DFT results

Q: What does DFT (LDA) give for Zn3SiGe2N6 (C2/m)?
A: The energy of mixing from ZnSiN2 and ZnGeN2 in the R-3m structure is 9.649 meV/atom.

Q: What does DFT (r2SCAN) give for Zn3Si2GeN6 (C2/m) (remark: doubtful: it includes the strain energy of another functional's geometry)?
A: The energy of mixing from ZnSiN2 and ZnGeN2 in the R-3m structure is 12.56 meV/atom.